Computed values

With PET-MAD-S 1.6 (machine-learned potential), we obtain for Mg2AgZn2Hg [C2/m] (remark: doubtful: the cell and its end members may not have kept one structure) a mixing energy relative to Mg2AgZn3 and Mg2AgHg3 in the R-3m structure of -6.436 meV/atom.